compound	symmetry	system	method	remark	result
gaseous Ti(C6H10NO2)2(OtBu)2 (C6H10NO2 has SMILES CC([O-])=CC(=O)N(C)C)	-	from the crystal with space group C2/c, 2 formula units per primitive cell	rev-vdW-DF2	-	μ 7.77 D; mean Ti-O bond length 1.974 Å
HCHO adsorbed on the clean Ru(0001) surface	-	undissociated, 0.99 molecules/nm²	rev-vdW-DF2	the same calculation in r2SCAN+rVV10 missed its lab check	adsorption energy, defined as E(adsorbate/surface) − E(surface) − E(free adsorbate) -1.39 eV
Na atom inserted into amorphous Ru37Ta37N26	-	relaxed from the largest voids, site-averaged	RPBE on r2SCAN geometries	the same calculation in r2SCAN missed its lab check; a learned potential made the glass; single hops understate the barrier to diffusion	Em of the easiest single hop 2.01 eV; dissolution energy at the saddle point of the lowest-barrier hop, relative to bulk Na 3.60 eV
amorphous In-Ga-Zn oxide (In:Ga:Zn = 10:1:1)	-	In atom (bonded to 4 O and 1 H; to 5 O without the defect; 1.95 Å from the defect) at an O vacancy holding two H (charge 0; as two H on metals; the missing O was bonded to 3 In; nearest metals In at 1.7 Å, In at 2.3 Å, In at 2.3 Å, In at 3.1 Å and In at 3.6 Å)	r2SCAN	such values missed their lab check, which had only other elements; a learned potential made the glass	¹¹⁵In quadrupolar coupling constant C_Q 251 MHz; EFG asymmetry parameter η 0.67
Al substituting for Ni at the Σ5 (310)[001] symmetric tilt grain boundary in fluorite NiSi2	-	substituting on the most open Ni site, one solute atom per 0.92 nm²	r2SCAN	not checked against measurements	E_seg relative to a substitutional site in bulk NiSi2 (negative if bound) -1.20 eV
amorphous Al2O3 with 7.2×10¹⁴ OH/cm²	-	reaction O-H* + MoO2Cl2 → O-MoO2Cl* + HCl at a full inhibitor layer of chlorotrimethylsilane (bound by SiMe3Cl + H* → SiC3H9* + HCl; 2.7 per nm²), 10 Pa gas pressure, 1.11 nm² cell	transition-state theory on HSE06-D3(BJ)//r2SCAN+rVV10	not checked against measurements; one patch of a glass that a learned potential made; the slab has a lower form; with estimated vibrations	log10 of the site-normalized net reaction rate in s⁻¹ at 250 °C, with competing channels neglected -1.0; log10 of the site-normalized net reaction rate in s⁻¹ at 400 °C, with competing channels neglected -1.1; log10 of the site-normalized net reaction rate in s⁻¹ at 550 °C, with competing channels neglected -1.1
gas-phase dissociative electron attachment e⁻ + VMe4 → VMe3 + CH3⁻	-	-	CCSD(T)//ωB97X-D3(BJ)	not checked against measurements; some of this molecule's thresholds have a large triples correction	0 K thermochemical threshold energy 2.36 eV
second transition state in the aqueous oxidation of the Si-H bond of Si(SiH3)F2-H (a cluster model of silicon) by H2O2	-	3 further explicit waters, etchant at 1 mol/L, multistep oxidation; at this point: H-O forms, Si-H breaks, O-O breaks and H transfer	ωB97M-V/SMD//B3LYP-D4	probably too high, as this functional overestimates saddles with a long O-O bond	Si–H(leaving group) Wiberg bond index 0.53; IAO atomic charge at the Si centre 1.40 e; IAO partial charge of the leaving hydrogen atom -0.17 e
gas-phase dissociative electron attachment e⁻ + MoMeCl5 → MoMeCl4⁻ + Cl	-	-	B2GP-PLYP-D3(BJ)//ωB97X-D3(BJ)	not checked against measurements	0 K thermochemical threshold energy -2.00 eV
reaction Ru(Me-amd)2(CO)2(g) + 6 Al(C2H5)3(g) → RuAl6(s) + 2 CH3CHNCH3(g) + 13 C2H4(g) + 6 C2H6(g) + 2 CO(g) + 2 NH3(g)	-	Me-amd: N,N'-dimethylacetamidinate	CCSD(T) with measured sublimation enthalpies and rev-vdW-DF2's formation energy of the solid	-	enthalpy of reaction at 298 K 3.56 eV
anatase TiO2 with 2 Al for Ti and 1 O vacancy in 12 formula units	-	one quasi-random cell, stress-free, space group P1, the ideal anatase cell's axes a ≤ b, single domain at 0 K and fixed strain	LDA	the same calculation in r2SCAN+rVV10 missed its lab check	effective dielectric constant along the b axis over a ±1 MV/cm field range 35.8; ΔPb at 1 MV/cm (stiffer polarity) 3.08 μC/cm2; ESD at 1 MV/cm along b (stiffer bias polarity) 1.53 J/cm³; induced dipole moment per unit volume at 1 MV/cm along the dielectrically softer sense of b 3.08 μC/cm2; dielectric energy density at 1 MV/cm applied in the more easily polarised sense of the b axis 1.54 J/cm³
GeCl(NH2)2⁻ + Cl dissociation channel of isolated GeCl2(NH2)2⁻	-	-	ωB97M-V//ωB97X-D3(BJ)	not checked against measurements	dissociation energy (T = 0 K) 2.56 eV
(0001) surface of wurtzite CoO bearing 5.7 bridging OH groups per square nanometre, representing cobalt native oxide	-	reaction [C2H3O2]* + HfCl4 → Cl* + [C2H3O2]HfCl3* at a full inhibitor layer of acetic acid (bound by AcOH + OH* → C2H3O2* + H2O; 5.7 per nm²), in-plane cell area 1.40 nm²	HSE06-D3(BJ)//r2SCAN+rVV10	not checked against measurements; in the adsorbed product the ligand only bridges to the surface	reaction energy before product desorption, relative to the separated reactants -1.55 eV
adsorbed CH2CHCCH2 on Rh(211)	-	-	RPBE//rev-vdW-DF2	the same calculation in rev-vdW-DF2 missed its lab check	formation energy relative to CH4(g) and H2(g) 4.67 eV
HfO2 in the polar orthorhombic Pca2_1 structure with La replacing 3.12% and Gd replacing 3.12% of the cations, charge-balanced by vacancies on 1.56% of the O sites	-	unstressed, disorder represented by a single Hf30LaGdO63 quasirandom cell	PBEsol	-	mean static dielectric constant at fixed strain 22.8; εaa(0) at fixed strain, a being the long axis 20.6; constant-strain static dielectric constant, b-axis component 24.4; static dielectric constant along the polar c axis at fixed strain 23.5
Si(111), with one CH3 on each top Si atom	-	etch step (*Si)3Si(CH3) + H2O(g) + H2O(g) → (*Si)3Si(OH) + CH4(g) + H2O(g) (H2O replacing CH3, with a second H2O as the proton's relay), 1.15 nm² cell	HSE06-D3(BJ)//r2SCAN+rVV10 with a ωB97M-V cluster correction	r2SCAN+rVV10 missed its lab check on barriers	forward barrier from the adsorbed state 3.55 eV; energy of the transition state with respect to the infinitely separated reactants 3.13 eV; Ea,rev (from adsorbed products) 4.37 eV
GaInZnO4	R3m, rhombohedral	Er replacing In	r2SCAN	-	closest erbium–oxygen distance, charge state 0 2.23 Å; Er off-site displacement, q = 0 0.18 Å
hydroxylated (-111) face of monoclinic-phase HfO2 bearing 2.3 terminal and 2.3 bridging OH groups per square nanometer	-	Cl atom (in Cl2HHfO; bonded to Hf) of the adsorbed product of the step O-HfCl3* + H2O → O-HfCl2(OH)* + HCl (earlier: HfCl4 binds at O-H and loses Cl as HCl), coverage = 0.76/nm2	HSE06 ΔSCF on r2SCAN+rVV10 geometries	its lab check passed, but had no case like this; the product may have lower forms	Cl 2p3/2 XPS binding energy referred to the vacuum level of the surface before adsorption and calibrated to a single measured peak 203.91 eV
missing oxygen atom in amorphous In-Ga-Zn oxide with In, Ga and Zn in the atomic ratio 5:1:3	-	-	HSE06	a learned potential made the glass; not checked against measurements; the RPA puts such levels lower in energy; some of its traps are shallow in r2SCAN, and may ionise in a larger cell	sample-to-sample standard deviation of the ε(+2/0) charge transition level, each charge state at its most stable site 0.11 eV
product-complex minimum on the gas-phase potential energy surface for MoO2Br2 + Si(OSiH3)3 → MoOBr2 + Si(O)(OSiH3)3	-	doublet; second reactant: a molecular model of an E′ centre, which is a threefold Si with an unpaired electron; surface modeled: silica	ωB97M-V//ωB97X-D3(BJ)	not checked against measurements	H_rel (298 K, separated reactants as zero) -352.0 kJ/mol
Ag	Fm-3m, #225	Cu-In complex formed by replacing two Ag atoms with one Cu and one In, cell with 108 lattice sites, actual separation 5.02 Å, nominal site separation 5.03 Å, 2 mutual host neighbours	r2SCAN	this method missed its lab check on indium's pairs in Cu and Ag	E_bind (> 0 attractive, < 0 repulsive) 0.001 eV
an isolated pair of neutral Cd and Sn atoms	-	lowest electronic state found, spin-unrestricted	scalar-relativistic r2SCAN	-	spin-squared expectation value ⟨S²⟩ at 1.4 Å 2.01; spin-squared expectation value ⟨S²⟩ at 1.5 Å 2.01; spin-squared expectation value ⟨S²⟩ at 1.6 Å 2.01; spin-squared expectation value ⟨S²⟩ at 1.8 Å 2.01; spin-squared expectation value ⟨S²⟩ at 2 Å 2.01; spin-squared expectation value ⟨S²⟩ at 2.2 Å 2.01
amorphous indium gallium zinc oxide (In:Ga:Zn = 1:3:6 in atomic ratio) with interstitial hydrogen	-	154-atom model no. 6, EF = E_CBM, chemical potential from ½H2	DD-PBE0	a learned potential made the glass; not checked against measurements	formation energy of the energetically most favourable site, charge +1 -0.25 eV; formation energy at the most stable site in charge state -1 (hydride only at charge -1) 0.09 eV; E_form at the most stable site (OH beside 2 trapped e⁻, q = -1) -0.55 eV
subsurface N_i below the stepped Mo(321) surface	-	energetically most favourable site up to 2.15 Å into the slab, at 1.8 N atoms per square nanometre	rev-vdW-DF2	-	height h of N above the top atoms of the bare surface -2.58 Å; distance from the nitrogen atom to its nearest molybdenum neighbor 1.96 Å; Bader effective charge of N -1.42 e